At the r2SCAN meta-GGA level, Ce-doped polar orthorhombic Hf$_{0.5}$Zr$_{0.5}$O$_{2}$ (Pca2₁) with Ce on 6.25% of cation sites ((001)-oriented film at +2% epitaxial strain, biaxial, one Hf$_{15}$Zr$_{15}$Ce$_{2}$O$_{64}$ special quasirandom structure, uniform switching through the t-phase) (remark: not checked against measurements; the tetragonal structure is no minimum here, so the path may pass by others) shows an energy of the switched state relative to the initial state, with the dopant sites unchanged of 3.0 meV per formula unit and a switched charge density along c divided by two (P$_{s}$) of 40.8 μC cm⁻².
At the r²SCAN+rVV10 level, Pca2₁ ZrO$_{2}$ with Lu on 12.5% and Nb on 12.5% of the cation sites (stress-free, one SQS (Zr$_{24}$Lu$_{4}$Nb$_{4}$O$_{64}$), homogeneous switching, polar layers become spacers and spacers become polar) (remark: not checked against measurements) shows an energy of the switched state relative to the initial state, with the dopant sites unchanged of -3.5 meV per formula unit and a switched charge density along c divided by two (P$_{s}$) of 53.3 μC cm⁻².
According to r²SCAN+rVV10, polar orthorhombic (Pca21) Hf0.5Zr0.5O2 with Gd on 3.12% of the cation sites, Sc on 3.12% of the cation sites and compensating vacancies on 1.56% of the O sites (stress-free, one quasi-random Hf15Zr15GdScO63 cell, uniform polarization reversal with the polar and spacer layers swapping roles) (remark: not checked against measurements) has an energy of the switched state relative to the initial state, with the dopant sites unchanged of 11.1 meV per formula unit and a switched charge density along c divided by two (P$_{s}$) of 48.7 μC cm⁻².
At the r²SCAN+rVV10 level, HfO$_{2}$:Be (Pca2₁, 3.12% cation-site substitution, 1.56% of O sites vacant for charge balance) (stress-free, one SQS (Hf$_{31}$BeO$_{63}$), homogeneous switching, polar layers become spacers and spacers become polar) (remark: not checked against measurements) shows an energy of the switched state relative to the initial state, with the dopant sites unchanged of -2.0 meV per formula unit and a switched charge density along c divided by two (P$_{s}$) of 47.7 μC cm⁻².
According to r²SCAN+rVV10, Hf$_{0.5}$Zr$_{0.5}$O$_{2}$:Sc (Pca2₁, 6.25% cation-site substitution, 1.56% of O sites vacant for charge balance) (stress-free, one SQS (Hf$_{15}$Zr$_{15}$Sc$_{2}$O$_{63}$), homogeneous switching, polar layers become spacers and spacers become polar) (remark: not checked against measurements) has an energy of the switched state relative to the initial state, with the dopant sites unchanged of 13.1 meV per formula unit and a switched charge density along c divided by two (P$_{s}$) of 49.8 μC cm⁻².
At the GGA-PBEsol level, Hf$_{0.5}$Zr$_{0.5}$O$_{2}$:Sc (Pca2₁, 6.25% cation-site substitution, 1.56% of O sites vacant for charge balance) ((001)-oriented film at +2% epitaxial strain, biaxial, one Hf$_{15}$Zr$_{15}$Sc$_{2}$O$_{63}$ special quasirandom structure, uniform switching through the t-phase) (remark: not checked against measurements; the tetragonal structure is distorted) shows an energy of the switched state relative to the initial state, with the dopant sites unchanged of 6.2 meV per formula unit and a switched charge density along c divided by two (P$_{s}$) of 43.9 μC cm⁻².
At the r²SCAN+rVV10 level, o-HfO$_{2}$ (Pca2₁, polar) with 1.56% of O sites vacant and uncompensated ((001) film at +2% biaxial strain, Hf32O63 cell, uniform polarization reversal through the tetragonal structure) (remark: not checked against measurements; the tetragonal structure is no minimum here, so the path may pass by others) shows an energy of the switched state relative to the initial state, with the dopant sites unchanged of 0.0 meV per formula unit and a switched charge density along c divided by two (P$_{s}$) of 47.7 μC cm⁻².
At the r2SCAN meta-GGA level, Pca2₁ HfO$_{2}$ with Lu on 3.12% and Ta on 3.12% of the cation sites (stress-free, one SQS (Hf$_{30}$LuTaO$_{64}$), homogeneous switching, polar layers become spacers and spacers become polar) (remark: not checked against measurements) shows an energy of the switched state relative to the initial state, with the dopant sites unchanged of 0.1 meV per formula unit and a switched charge density along c divided by two (P$_{s}$) of 51.9 μC cm⁻².
At the r²SCAN+rVV10 level, Hf$_{0.5}$Zr$_{0.5}$O$_{2}$:Ca (Pca2₁, 3.12% cation-site substitution, 1.56% of O sites vacant for charge balance) ((001) layer under equibiaxial strain of +2%, one Zr$_{16}$Hf$_{15}$CaO$_{63}$ special quasi-random cell, domain-wall-free switching with interchange of spacer and polar sublayers) (remark: not checked against measurements) shows an energy of the switched state relative to the initial state, with the dopant sites unchanged of 9.2 meV per formula unit and a switched charge density along c divided by two (P$_{s}$) of 42.4 μC cm⁻².
At the r²SCAN+rVV10 level, Hf$_{0.5}$Zr$_{0.5}$O$_{2}$:Zn (Pca2₁, 3.12% cation-site substitution, 1.56% of O sites vacant for charge balance) (stress-free, one SQS (Zr$_{16}$Hf$_{15}$ZnO$_{63}$), homogeneous switching, polar layers become spacers and spacers become polar) (remark: not checked against measurements) shows an energy of the switched state relative to the initial state, with the dopant sites unchanged of 17.2 meV per formula unit and a switched charge density along c divided by two (P$_{s}$) of 50.4 μC cm⁻².
At the DFT-LDA level, Pca2₁ HfO$_{2}$ with Y on 12.5% and Ta on 12.5% of the cation sites (stress-free, one SQS (Hf$_{24}$Y$_{4}$Ta$_{4}$O$_{64}$), homogeneous switching, polar layers become spacers and spacers become polar) (remark: not checked against measurements) shows an energy of the switched state relative to the initial state, with the dopant sites unchanged of -5.8 meV per formula unit and a switched charge density along c divided by two (P$_{s}$) of 55.8 μC cm⁻².
At the r2SCAN meta-GGA level, polar orthorhombic (Pca21) Hf0.5Zr0.5O2 with Ge on 9.38% of the cation sites (stress-free, one quasi-random Zr15Hf14Ge3O64 cell, uniform polarization reversal with the polar and spacer layers swapping roles) (remark: not checked against measurements) shows an energy of the switched state relative to the initial state, with the dopant sites unchanged of -1.0 meV per formula unit and a switched charge density along c divided by two (P$_{s}$) of 35.7 μC cm⁻².
At the r2SCAN meta-GGA level, wurtzite AlN with Mg on 25% of the cation sites and Ti on 25% of the cation sites (stress-free, one quasi-random Al24Mg12Ti12N48 cell, uniform polarization reversal through the layered hexagonal structure) (remark: not checked against measurements) shows an energy of the switched state relative to the initial state, with the dopant sites unchanged of 10.6 meV per formula unit and a switched charge density along c divided by two (P$_{s}$) of 115.4 μC cm⁻².
According to r2SCAN meta-GGA, polar orthorhombic (Pca21) ZrO2 with Ce on 6.25% of the cation sites ((111) film at -2% biaxial strain, one quasi-random Zr30Ce2O64 cell, uniform polarization reversal through the tetragonal structure) (remark: not checked against measurements) has an energy of the switched state relative to the initial state, with the dopant sites unchanged of 7.7 meV per formula unit and a switched charge density along c divided by two (P$_{s}$) of 52.8 μC cm⁻².
According to DFT-LDA, Y,F-codoped polar orthorhombic HfO$_{2}$ (Pca2₁) with Y on 12.5% of cation sites and F on 6.25% of anion sites (stress-free, one SQS (Hf$_{28}$Y$_{4}$O$_{60}$F$_{4}$), homogeneous switching, polar layers become spacers and spacers become polar) (remark: not checked against measurements) has an energy of the switched state relative to the initial state, with the dopant sites unchanged of 72.6 meV per formula unit and a switched charge density along c divided by two (P$_{s}$) of 51.5 μC cm⁻².
At the DFT-LDA level, Sc-doped polar orthorhombic (Pca2_1) Hf$_{0.5}$Zr$_{0.5}$O$_{2}$ with Sc on 6.25% of cation sites, compensating vacancies on 1.56% and uncompensated vacancies on 3.12% of the O sites (stress-free, one SQS (Hf$_{15}$Zr$_{15}$Sc$_{2}$O$_{61}$), homogeneous switching, polar layers become spacers and spacers become polar) (remark: not checked against measurements) shows an energy of the switched state relative to the initial state, with the dopant sites unchanged of 19.2 meV per formula unit and a switched charge density along c divided by two (P$_{s}$) of 55.5 μC cm⁻².